a collision-limit estimate on PBE0-D3(BJ) predicts that the gas-phase reaction Sr(C5Me5)2 → Sr(C5Me5) + C5Me5 (remark: not checked against measurements) has a log10 of an upper bound on the high-pressure rate constant in s⁻¹ (200 °C) of -15.6, a log10 of an upper bound on the high-pressure rate constant in s⁻¹ (300 °C) of -9.5 and a log10 of an upper bound on the high-pressure rate constant in s⁻¹ (400 °C) of -5.3.
r2SCAN+rVV10 gives the hexagonal La₂O₃(0001) surface, bare to begin with, after 0.8 O per nm² were each replaced by 2 F (in-plane supercell area: 1.20 nm2) a highest occupied level of the slab's upper half (relative to vacuum) of -5.71 eV and a lowest unoccupied level of the slab's upper half (relative to vacuum) of -1.41 eV.
HSE06 hybrid DFT gives the vacancy-H pair (v_{W}–Hᵢ) in tungstenite (WS₂) in P6₃/mmc, #194 (2H structure with measured lattice constants, Cs-symmetric defect in charge state -1) (remark: the ground state's spin is unsure) a bond length H-S (at the defect) of 1.350 Å.
transition-state theory on HSE06-D3(BJ)//r2SCAN+rVV10 gives the etch step (*Ge)2(*GeBr)GeBr + H2O(g) + H2O(g) → (*Ge)2(*GeBr)Ge(OH) + HBr(g) + H2O(g) (H2O replacing Br, with a second H2O as the proton's relay) on bromine-passivated Ge(100)-2×1 surface with one bromine atom on each dimer atom (lateral cell size: 1.28 nm²) (remark: r2SCAN+rVV10 missed its lab check on barriers; the products lie above the transition state; the saddle may be that of another motion) a log10 of the rate constant of crossing the barrier in s⁻¹ (from the adsorbed state, 25 °C) of -7.1, a log10 of the rate constant of crossing the barrier in s⁻¹ (from the adsorbed state, 250 °C) of 0.7 and a log10 of the rate constant of crossing the barrier in s⁻¹ (from the adsorbed state, 600 °C) of 4.7.
LAK on r2SCAN geometries gives a Ga atom (bonded to 4 O; to 5 O without the defect; 1.95 Å from the defect) at an O vacancy (charge +2; the missing O was bonded to 3 Ga and 1 Zn; nearest metals Ga at 1.9 Å, Ga at 2.3 Å, Zn at 2.5 Å, Ga at 2.8 Å and Ga at 3.0 Å) in amorphous Ga-Zn oxide (Ga:Zn = 5:1) (remark: such values missed their lab check; a learned potential made the glass; includes a lasting rearrangement of the glass) a quadrupole coupling C_Q of ⁷¹Ga of 13.3 MHz.
optB88-vdW//rev-vdW-DF2 gives the step NH₃* → NH₂* + H* on TMM-precovered Ru(101̄5) (2.2 TMM/nm²) (1.35 nm² cell, tmm: trimethylenemethane) (remark: the same calculation in rev-vdW-DF2 missed its lab check on clean surfaces' barriers; the layer has a lower arrangement that the search missed; counts from the reactant's rearranged layer; the top may be too high, as its layer is in a higher form than the reactant's; the search may have missed a lower arrangement of the layer) an energy of the transition state less that on the clean surface, both relative to the gas of 0.28 eV.
rev-vdW-DF2 gives the band of the torsion of OH bonded to Si (mixed with the Hf-C stretch of CH3 bonded to Hf; one mode per cell) at the reacting site after the step O-H* + HfCp2Me2 → O-Hf(C5H5)2Me* + CH4 on hydroxylated α-cristobalite SiO₂(101) (single silanols, 4.9 OH/nm²) (slab model with a cell area of 1.6 nm²) (remark: such values missed their lab check in r2SCAN+rVV10; the product may have lower forms) a harmonic wavenumber of 440 cm-1.
LC-ωPBE-D3(BJ)/SMD//B3LYP-D4 gives acid hydrolysis of the Ta–N bond by aqueous H₃O⁺ in the TaO(OH)₂-NHTaO(OH)₂ cluster model of an oxidized tantalum nitride surface (reactants plus 3 explicit H2O, etchant conc. 1 M, hydrolysis route) (remark: this method missed its lab check; includes the metal's uptake of water; the metal may hold too few waters; forms with a further bridge, which can be much lower, were left out) a Gibbs energy of the reactant complex relative to the separated reactants (25 °C) of -140.4 kJ/mol, a Gibbs energy of the transition state relative to the separated reactants (Ta-N breaks, 25 °C) of -85.1 kJ/mol and a Gibbs energy of the product complex relative to the separated reactants (25 °C) of -181.5 kJ/mol.